Task: estimate the DFT-PBEsol result for the Ag2 Al4 Cu1(010) surface (#44) (9.6 Å thick layer) (remark: doubtful: the cell's symmetry or starting geometry may have kept it from a lower structure).
Answer: surface energy per unit area 1.17 J/m²

Q: What does r²SCAN+SOC give for a neutral vacant selenium site (VSe) (site 1 of 4) in Ge1 K1 La1 Se4 (#4) (28-atom supercell, elemental reference states) (remark: doubtful: it includes the strain energy of another functional's geometry)?
A: The ΔEf is 1.79 eV.

Task: estimate the r²SCAN+rVV10 result for the Cd1 Hg2 S4 Zn1(11-20) surface (#156) (4.0 Å thick layer).
Answer: calculated band gap 2.11 eV

Q: What does DFT-PBEsol give for the platinum monoboride(11-20) surface (#164) (6.1 Å thick layer)?
A: The surface energy per unit area is 2.02 J/m².

Task: estimate the r²SCAN+rVV10 result for gold substituting for rhodium (AuRh) in Ir1 Pt1 Rh2 (#123) (substituted fraction x = 1/16).
Answer: substitutional energy 0.98 eV

Task: estimate the HSEsol+SOC result for the cadmium(II) fluoride(110) surface (#136) (14.5 Å thick layer).
Answer: calculated band gap 4.36 eV
When bulk CdF2 (cubic fluorite, Fm-3m) is measured, the band gap is 8.0 eV.

Task: estimate the DFT-HSE06 result for Mg4SnGe3N8 (P1).
Answer: calculated band gap 3.62 eV

Task: estimate the MS1 result for the (001) surface of Pd4Ni (I4/mmm) (9.3 Å film).
Answer: average DOS within approximately ±0.2 eV of the Fermi level 0.982 states/eV per atom, DOS spin polarization near EF -34.39 % and maximum local spin moment 1.144 Bohr magnetons

Q: What does DFT-PBEsol give for the (100) surface of Co3Ag2Al (C2/m) (12.2 Å film)?
A: The average nearest-neighbor distance ⟨dNN⟩ is 2.478 angstrom, the vertical distance between the film's topmost and bottommost nuclei is 10.93 angstrom and the smallest interatomic separation is 2.353 angstrom.

Task: estimate the DFT-r2SCAN result for the (10-10) surface of Fe2Co2PtNi (P-3m1) (14.0 Å film).
Answer: average nearest-neighbor distance ⟨dNN⟩ 2.406 angstrom, vertical distance between the film's topmost and bottommost nuclei 12.76 angstrom and smallest interatomic separation 2.285 angstrom

Q: What does DFT-PBEsol give for a neutral C interstitial in Y5CN4 (R-3m) (30-atom cell, from the pure elements)?
A: The ΔEf is -1.34 eV.

Q: What does DFT-r2SCAN give for Hg1 S1 Se1 Zn1 (#9)?
A: The directionally averaged hole effective mass (harmonic mean) is 0.193 mₑ.

Q: What does HISS give for the Al1 Ga1 In2 Te4(100) surface (#121) (12.4 Å thick layer)?
A: The E_vac − E_CBM is 4.95 eV.

Q: What does DFT-PBEsol give for Te substituting for P in SrAuP (Pmmm) (12.5% Te)?
A: The average DOS within approximately ±0.4 eV of the Fermi level is 0.241 states/eV per atom.

Q: What does DFT-PBEsol give for a neutral native strontium interstitial (Sr(i)) in Mn1 O6 Sr1 Te1 (#149) (supercell of 27 atoms)?
A: The net spin magnetic moment per cell is 10.93 Bohr magnetons and the maximum local spin moment is 3.216 Bohr magnetons.

Task: estimate the rMS-RPBEl result for barium silicofluoride (#166) (remark: doubtful: it includes the strain energy of another functional's geometry).
Answer: formation energy per atom -3.34 eV/atom
Experiment gives it a formation enthalpy of -2894 kJ/mol, or -3.749 eV/atom (298 K).

Task: estimate the DFT-PBEsol result for Ba3As2Bi (P-62m).
Answer: K0 33 GPa

Q: What does DFT-PBEsol give for the (001) surface of ScTi3 (Cmcm) (9.3 Å film)?
A: The work function is 4.06 eV.

Task: estimate the HSEsol result for selenium substituting for tellurium (SeTe) in Ag1 Lu1 Te2 (#164) (substituted fraction x = 1/18).
Answer: calculated widest gap in the density of states around EF 1.121 eV and calculated HOMO-LUMO energy gap ΔEHL 1.121 eV

Task: estimate the DFT-r2SCAN result for Cr2 O6 Sc1 V1 (#146) (remark: doubtful: the cell isn't fully relaxed).
Answer: maximum local spin moment 2.531 Bohr magnetons

Task: estimate the optB86b-vdW result for the Ag1 Ir2 Mg6(10-10) surface (#164) (7.9 Å thick layer) (remark: doubtful: it includes the strain energy of another functional's geometry).
Answer: surface energy per unit area 1.47 J/m²

Q: What does DFT-PBEsol give for Co2 Ga1 Nb2 Sb1 (#122)?
A: The average volume per atom is 16.1 Å³ per atom.

Q: What does PET-OMat-S (machine-learned potential) give for Ba1 Cu2 Hf1 Se4 (#23)?
A: The average volume per atom is 27.7 Å³ per atom.

Q: What does PET-OMAD-S (machine-learned potential) give for barium substituting for potassium (BaK) in potassium carbodiimide (#12) (substituted fraction x = 1/14)?
A: The substitutional energy is -1.16 eV.

Task: estimate the r²SCAN+SOC result for the Bi1 La3 N1 P1(010) surface (#11) (8.6 Å thick layer) (remark: doubtful: it includes the strain energy of another functional's geometry).
Answer: surface energy per unit area 0.93 J/m²

Task: estimate the HSE12s result for the (11-20) surface of Co2Ag3Cu (P3m1) (5.4 Å film) (remark: doubtful: it includes the strain energy of another functional's geometry).
Answer: surface energy per unit area 1.02 J/m²

Q: What does SevenNet-0 (machine-learned potential) give for Al2 In1 P2 Sb1 (#156)?
A: The lowest ω_opt(Γ) (< 0 if imaginary) is 51.43 cm^-1.

Q: What does r²SCANh give for O substituting for F (6-fold site) in K2ZnF4 (I4/mmm) (1 in 20)?
A: The calculated HOMO-LUMO energy gap ΔEHL is 2.528 eV, the net spin magnetic moment per cell is 1 Bohr magnetons and the maximum local spin moment is 0.846 Bohr magnetons.

Q: What does DFT-HSE06 give for the (10-10) surface of Sc2ZrO (P63/mmc) (5.4 Å film) (remark: doubtful: it includes the strain energy of another functional's geometry)?
A: The surface energy per unit area is 1.52 J/m².

Q: What does DFT-HSE06 give for the La3 Zn2(001) surface (#139) (9.5 Å thick layer) (remark: doubtful: it includes the strain energy of another functional's geometry)?
A: The surface energy per unit area is 0.66 J/m².

Q: What does DFT-HSE06 give for Cd4Zn2Se5Te (Cm)?
A: The formation energy per atom is -0.74 eV/atom.

Task: estimate the DFT-r2SCAN result for the Mo4 Ta4 W3(110) surface (#12) (8.9 Å thick layer).
Answer: surface energy per unit area 3.20 J/m²